We ran ωB97X-D3(BJ) on the metathesis reaction Zn(C2H5)2 + Si2H6 → ZnH(C2H5) + CH3CH2SiH2SiH3 in the gas phase and found that its Zn-H bond length in the first product (bond formed by the reaction) is 1.54 Å, its MBO of the newly formed Zn–H bond in product 1 is 0.94, its Hirshfeld partial charge on the Zn atom of the first product is 0.41 e, its Si-C bond length in the second product (bond formed by the reaction) is 1.88 Å, its Si–C Mayer bond order in the second product (new bond) is 1.07 and its Hirshfeld charge of the reaction-site Si atom in the second product is 0.23 e. When the reaction P=O + HF → P(F)-OH of one molecule with one P=O bond in BPSG (Si28B6P4O75 model, Si:B:P = 14:3:2) (mean over 3 typical bonds) is calculated with r2SCAN on r2SCAN+rVV10 geometries (remark: the same calculation in r2SCAN+rVV10 missed its lab check on reaction energies; the glass is a bond-switching model), the net reaction energy E_rxn (reference: molecule in vacuum and empty glass matrix, negative values favorable) is -0.12 eV. When an O atom (bonded to 1 In, 1 Ga and 1 Zn; 3.03 Å from the defect) at an O vacancy holding two H (charge +2; as one H on metal and a hydroxyl; the missing O was bonded to 1 In, 1 Ga and 1 Zn; nearest metals Zn at 1.9 Å, Ga at 2.0 Å, In at 2.5 Å, Ga at 2.7 Å and Ga at 3.1 Å) in glassy InGaZnO4 is calculated with HSE06 on r2SCAN geometries (remark: such values missed their lab check; a learned potential made the glass), the C_Q (e²qQ/h) of ¹⁷O is -4.00 MHz. We ran LC-ωPBE-D3(BJ)/SMD//B3LYP-D4 on the aqueous cleavage of the Sn-O bond of Sn(OH)3-OSn(OH)3 (a cluster model of SnO2) by oxalic acid (3 further explicit waters, etchant at 1 mol/L, a path on which the metal first binds the new group) (remark: this method missed its lab check; includes the metal's uptake of water; the metal may hold too few waters; forms with a further bridge, which can be much lower, were left out) and found that its G(reactant complex) − G(separated reactants) at 25 °C is -40.6 kJ/mol, its activation free energy ΔG‡ from the isolated reactants to TS1 at 25 °C (H transfer with formation of the Sn-O bond) is -22.6 kJ/mol, its G(first intermediate) − G(separated reactants) at 25 °C (intermediate with the bond intact and a new non-water group on the metal) is -75.1 kJ/mol, its ΔG(separated reactants → TS2) at 25 °C (H transfer) is -67.2 kJ/mol, its free energy of intermediate 2, with the bond unbroken and a new non-aqua ligand on the metal centre, relative to the isolated reactants at 25 °C is -65.4 kJ/mol and its Gibbs energy ΔG of transition state 3 (tin–oxygen bond formation) at 25 °C with respect to the reactants at infinite separation is -61.4 kJ/mol. We ran r2SCAN+rVV10 on the reaction Si-O + HF → Si-F + H-O of one molecule with one Si-O bond in P-doped silica glass (PSG, atomic P/Si = 1/8, Si32P4O74 supercell) (mean over 3 typical bonds) (remark: barely checked against measurements; the glass is a bond-switching model; probably about 0.2 eV too low, to judge by coupled cluster on molecules; at some sites a higher saddle may lie on the way) and found that its reaction barrier measured from the free molecule and the empty glass is 1.14 eV and its activation barrier ΔE‡ referenced to the molecule's most stable precursor state at the bond is 1.69 eV. When Mo/Ti(0001) (single adatom) is calculated with transition-state theory on PBEsol (remark: the same calculation in r2SCAN+rVV10 missed its lab check on barriers; the search for paths was incomplete; a saddle lies slightly off the traced path; the program warned about an electronic state; functionals disagree on its spin; the prefactor is assumed, and may be tenfold off), the rate constant k_ex(25 °C) per path for exchange with a surface atom is 35 s⁻¹, the rate constant k_ex(100 °C) per path for exchange with a surface atom is 4900 s⁻¹, the rate constant k_ex(250 °C) per path for exchange with a surface atom is 1.4e+06 s⁻¹ and the rate constant k_ex(400 °C) per path for exchange with a surface atom is 3.2e+07 s⁻¹. When non-defect O atom near the interface of a-InGa3Zn2O8 with an a-HfO2 overlayer (1.7 Å into the amorphous InGa3Zn2O8 from interface 2, total charge +1, reaction: O-H → H on another O, sought towards the channel's middle) is calculated with DFT-r2SCAN (remark: one path at one site in one model; only H's modes are counted, with one too many at the saddle; not checked against measurements), the zero-point energy contribution to the forward reaction barrier for hydrogen (¹H) is -0.072 eV, the ΔE_ZPE‡ (forward, D) is -0.051 eV, the zero-point energy correction to the reverse barrier for hydrogen is -0.078 eV, the ZPE(transition state) − ZPE(final state) for deuterium is -0.055 eV, the ZPE correction to ΔE_rxn with ordinary hydrogen (protium) is 0.005 eV and the reaction ZPE change, products minus reactants, with D is 0.004 eV. We ran ωB97M-V//ωB97X-D3(BJ) on gaseous SeCl (name: selenium monochloride) and found that its contribution of selenium 4p atomic orbitals to the molecular orbital that loses an electron on vertical ionization is 83 %, its contribution of chlorine 3p atomic orbitals to the molecular orbital that loses an electron on vertical ionization is 16 % and its hole-orbital RMS radius (vertical ionisation) is 1.6 Å. We ran ωB97M-V//ωB97X-D3(BJ) on the dissociative attachment of a free electron to PdF3 (gas phase, products PdF2⁻ and F) (remark: not checked against measurements) and found that its E_th (thermochemical, 0 K) is -1.76 eV. We ran optB88-vdW//r2SCAN+rVV10 on the reaction HfI4 → HfI3* + I* on OH-terminated amorphous Ta2O5 (4.7 OH nm⁻²) (1.27 nm² cell) (remark: not checked against measurements; one patch of a glass that a learned potential made; the slab has a lower form) and found that its ΔE_r for forming the adsorbed products from the non-interacting reactants, with the surface annealed is -1.97 eV. When amorphous gallium zinc oxide (Ga:Zn = 1:1 in atomic ratio) with interstitial oxygen (at a site where it rests at charge 0 as a peroxide ion, with O bonded to Zn at 2.10 Å, Ga at 2.25 Å, Ga at 2.27 Å, Zn at 2.34 Å, and O bonded to Zn at 1.98 Å, Zn at 2.06 Å, Zn at 2.06 Å, Fermi level at the conduction band minimum, against ½O2) is calculated with DD-PBE0 (remark: a learned potential made the glass; not checked against measurements, and a related check on crystals missed; one site in one model), the defect formation energy, q = 0 is 1.30 eV and the defect formation energy, q = -2 is -2.84 eV. When CH3N(CH3)CH2C(CH3)O adsorbed on Ni/Si-terminated NiSi(111) is calculated with r2SCAN+rVV10//rev-vdW-DF2 (remark: the same calculation in rev-vdW-DF2 missed its lab check), the adsorption energy, with more negative values meaning stronger binding is -3.17 eV and the energy of formation from CH4(g), H2O(g), NH3(g) and H2(g) is 2.94 eV. We ran ωB97X-D3(BJ) on the AlF3·(CH3)2NNH2 adduct preceding gas-phase protolysis to Al(CH3N(CH3)NH)F2 and HF (singlet) and found that its ΔS(298 K, 1 bar) relative to separated reactants is -171.0 J/(mol K) and its sum of Hirshfeld atomic charges Σq over the fragment from reactant 1 is -0.40 e. We ran r2SCAN+rVV10//rev-vdW-DF2 on the reaction Mo(N(CH3)2)3N* → Mo(N(CH3)2)2N* + N(CH3)2* on Mo/N-terminated β-Mo2N(001) (remark: the same calculation in rev-vdW-DF2 missed its lab check) and found that its forward activation barrier from the adsorbed reactant is 0.70 eV. We ran r2SCAN with HSE06 band edges on interstitial As in anatase TiO2 (space group I41/amd) (remark: a lower state may be missing; a further charge may be stable) and found that its lowest stable charge state is 2 e. When the abstraction SiH2I2(g) + H(g) → SiH2I(g) + HI(g) is calculated with CCSD(T)//ωB97X-D3(BJ), the enthalpy of reaction at 298 K is 4.9 kJ/mol.